hexagonal GaN, Ga-site Sb (Sb_Ga), in its lowest form at each charge by HSEsol (remark: not checked against measurements) -> relaxation volume (charge state +1, electron reservoir at the VBM) 9.7 Å3, ΔV_rel (q = +1, E_F = E_C) 15.6 Å3, linear strain dependence of the formation energy under in-plane biaxial tension on (001), defect charge +1, Fermi level pinned at the valence band edge -205 meV/%, strain derivative of the defect formation energy under uniaxial tension along [100], charge state +1, Fermi level at the VBM -69 meV/%
isolated neutral B–Lu diatomic system, lowest electronic state found, head-on collision, by centre-of-mass energy by scalar-relativistic MP2 (remark: not checked against measurements) -> apsis of the collision at 1 eV 1.636 angstrom, apsis of the collision at 3 eV 1.496 angstrom, apsis of the collision at 10 eV 1.270 angstrom, apsis of the collision at 30 eV 1.047 angstrom, apsis of the collision at 100 eV 0.815 angstrom, apsis of the collision at 300 eV 0.605 angstrom
pristine Cu(111), tetrakis(dimethylamido)hafnium adsorbed on a full inhibitor layer of 1,3-dimethylimidazol-2-ylidene (bound by IMe → C5H7N2* + ½ H2; 3.4 per nm²), less one molecule per cell,, 1.48 nm² cell by r²SCAN+rVV10 (remark: not checked against measurements) -> non-dissociative adsorption energy (negative if bound) -1.08 eV
a-InGaZnO4:H_i, charge -1, with H bonded to Zn at 1.60 Å, In at 1.96 Å, and 2.56 Å from the nearest O by r²SCAN (remark: a learned potential made the glass; this method's wavenumbers just missed their lab check) -> highest-frequency H vibrational mode (harmonic) 1628 cm^-1, Bader charge on H -0.43 e
GaAs (space group F-43m), PKA on the As sublattice, bonded to 4 Ga, 144-atom cell at 0 K, kicked along [0.75 0.4 1], 54° from pointing at a bonded neighbour, on a line that passes 1.3 Å from the As atom 3.8 Å ahead by r²SCAN molecular dynamics -> peak kinetic energy of any non-PKA atom (6.91 eV recoil) 1.5 eV, peak kinetic energy of any non-PKA atom (8.29 eV recoil) 1.5 eV, peak kinetic energy of any non-PKA atom (9.95 eV recoil) 2.3 eV, peak kinetic energy of any non-PKA atom (11.9 eV recoil) 1.5 eV, peak kinetic energy of any non-PKA atom (13.1 eV recoil) 2.1 eV, peak kinetic energy of any non-PKA atom (14.3 eV recoil) 0.8 eV
N at the Σ19 (116)[1-10] symmetric tilt grain boundary in bcc Mo, one solute atom per 0.61 nm² by r²SCAN (remark: only its sign was checked against measurements) -> free-surface minus interface segregation energy per solute atom (Rice-Wang, negative = embrittling), with the most stable site on either fracture surface -0.99 eV, solute-induced change in work of separation, with the solute at its most stable site on either fracture surface -0.26 J m⁻²
an adatom of N on free-standing monolayer 2H-MoTe2 by dielectric-dependent range-separated hybrid r²SCAN (remark: the same atoms are lower as another defect; such values missed their lab check) -> double donor level (+1/+2) above E_v -0.03 eV, double donor level (+1/+2) below E_c 1.93 eV, position of the +2/+1 defect transition level relative to E_vac -5.43 eV, donor level (0/+1) above E_v 0.76 eV, donor level (0/+1) below E_c 1.14 eV, position of the +1/0 defect transition level relative to E_vac -4.64 eV
cluster of 3 Au atoms on Si(111) with each top Si atom bonded to one CH3, lowest form found, unreacted with the surface by GGA-PBEsol (remark: the same calculation in r2SCAN+rVV10 missed its lab check) -> energy per atom above the bulk-metal reference 2.06 eV, binding energy per atom relative to free atoms (positive = bound) 1.68 eV
amorphous SiO2 surface with an OH density of 4.1 nm⁻², reaction O-[C3H9Si]* + HfCp2Me2 → O-Hf(C5H5)2Me* + [C3H9Si]Me (HfCp2Me2 = bis(cyclopentadienyl)dimethylhafnium) at a full inhibitor layer of (dimethylamino)trimethylsilane (bound by SiMe3(NMe2) + H* → SiC3H9* + C2H7N; 2.8 per nm²), 1.45 nm² cell by ωB97M-V//r²SCAN+rVV10 (remark: not checked against measurements; one patch of a glass that a learned potential made; the slab has a lower form) -> energy of the adsorbed products relative to the separated reactants -0.51 eV, reaction energy including product desorption, relative to the separated reactants -0.80 eV
gas-phase reaction MoO2Cl2 + NH3 → MoO2Cl(NH2) + HCl by PBE0-D3(BJ) -> imaginary frequency of the transition state (absolute value) 550 cm^-1, R_TS(N-H) for bond breaking 1.401 angstrom, R_TS(Mo-Cl) for bond breaking 3.139 angstrom, forming Cl-H bond length in the transition state 1.456 angstrom, forming Mo-N bond length in the transition state 2.039 angstrom
the gas-phase dissociation MgCl(OiPr)⁺ → MgCl + OiPr⁺ (rearranged) by ωB97M-V//ωB97X-D3(BJ) (remark: not checked against measurements) -> dissociation energy D_0 0.57 eV
the reaction cyclo[CCCH2CH2CCHCH2CH]* → cyclo[CCCH2CH2CCCH2CH]* + H* on Ru(0001) by harmonic transition-state theory on optB88-vdW//rev-vdW-DF2 (remark: the same calculation in rev-vdW-DF2 missed its lab check on barriers) -> decadic logarithm of the forward rate coefficient in s⁻¹ at 200 °C 10.7, decadic logarithm of the forward rate coefficient in s⁻¹ at 300 °C 11.2, decadic logarithm of the forward rate coefficient in s⁻¹ at 400 °C 11.5, log10 of the backward rate constant in site⁻¹ s⁻¹ at 300 °C and unit coverages 7.4
amorphous phase of In-Ga-Zn-O with 1:3:6 cation stoichiometry, Zn atom (bonded to 4 O at 1.93 to 1.99 Å), defect-free, quenched sample 2 by r²SCAN (remark: such values missed their lab check; a learned potential made the glass) -> ⁶⁷Zn quadrupole coupling C_Q (eQV_zz/h) 17.1 MHz, asymmetry parameter η of the electric field gradient tensor 0.25
Sc-doped antipolar orthorhombic Pbca ZrO2 with 6.25% Sc on the cation sites and 1.56% charge-compensating O vacancies on the O sites, clamped to the polar phase's (001) plane at -1% biaxial strain, in its own lowest orientation, one quasi-random Zr30Sc2O63 cell by r²SCAN (remark: not checked against measurements) -> min(a_pc, b_pc, c_pc) 5.020 angstrom, middle pseudocubic lattice parameter 5.130 angstrom, longest pseudocubic axis 5.223 angstrom
gas-phase dissociative electron attachment e⁻ + PH(NMe2) → PH + NMe2⁻ by r²SCAN-D4//ωB97X-D3(BJ) (remark: not checked against measurements) -> thermodynamic energy threshold E_thr at 0 K 2.34 eV
an O vacancy near the interface of amorphous HfO2 on amorphous InGaZnO4, 6.7 Å into the amorphous InGaZnO4 from interface 2, total charge +1, reaction: H in the O vacancy → the vacancy + H on a nearby anion by r²SCAN (remark: one path at one site in one model; not checked against measurements) -> forward reaction barrier 1.48 eV, reverse reaction barrier 0.84 eV, reaction energy, ΔE 0.64 eV